{"compound": "Cd₂Sn₂NAs₃", "space_group": "C2", "method": "DFT-LDA", "remark": "doubtful: it includes the strain energy of another functional's geometry", "formation energy from the elements [eV atom⁻¹]": 0.0}
{"compound": "InGa₃P₃As", "space_group": "R3m", "method": "MACE-MPA-0 (machine-learned potential)", "formation energy from the elements [eV atom⁻¹]": -0.3}
{"compound": "SrInAs", "space_group": "P3m1", "method": "RPA@r²SCAN", "formation energy from the elements [eV atom⁻¹]": -0.8}
{"compound": "Be5Zr", "space_group": "P6/mmm", "method": "RPA@r²SCAN", "formation energy from the elements [eV atom⁻¹]": -0.3}
{"compound": "HfLi₃CuZn", "space_group": "R3m", "method": "DFT-LDA", "remark": "doubtful: it includes the strain energy of another functional's geometry", "formation energy from the elements [eV atom⁻¹]": 0.1}
{"compound": "Sn₃HgS₄", "space_group": "Cmmm", "method": "hybrid DFT (HSE06)", "formation energy from the elements [eV atom⁻¹]": -0.3}
{"compound": "B1 AlP", "method": "PET-OMat-S (machine-learned potential)", "formation energy from the elements [eV atom⁻¹]": -0.3, "experiment": "AlP (sphalerite, F-43m): formation enthalpy -166.6 kJ/mol, or -0.8633 eV/atom"}
{"compound": "Ga₂Se₃", "space_group": "I4₁md", "method": "hybrid DFT (HSE06)", "formation energy from the elements [eV atom⁻¹]": -0.7, "experiment": "Ga2Se3 (cubic, F-43m): formation enthalpy -408.8 kJ/mol, or -0.8474 eV/atom (298 K)"}
{"compound": "Ir6Zn3AlGa2", "space_group": "Immm", "method": "MS-B86bl", "formation energy from the elements [eV atom⁻¹]": -0.4}
{"compound": "ScSeCl", "space_group": "Pmmn", "method": "rVV10", "formation energy from the elements [eV atom⁻¹]": -2.0}
{"compound": "In₃Sb₂", "space_group": "P3̄m1", "method": "PBEsol+D3", "remark": "doubtful: it includes the strain energy of another functional's geometry", "formation energy from the elements [eV atom⁻¹]": 0.0}
{"compound": "IrPdIn", "space_group": "C2/m", "method": "DFT (r2SCAN)", "formation energy from the elements [eV atom⁻¹]": -0.2}
{"compound": "Rb₂K₂BeP₂", "space_group": "R3m", "method": "DFT (r2SCAN)", "formation energy from the elements [eV atom⁻¹]": -0.5}
{"compound": "Mg₂YAu₂", "space_group": "I4/mmm", "method": "MS0", "formation energy from the elements [eV atom⁻¹]": -0.8}
{"compound": "Sc₅Al₃N₈", "space_group": "Pmmm", "method": "OFR2", "formation energy from the elements [eV atom⁻¹]": -1.8}
{"compound": "La₂Cu₃Ge", "space_group": "Pmm2", "method": "hybrid DFT (HSE06)", "formation energy from the elements [eV atom⁻¹]": -0.4}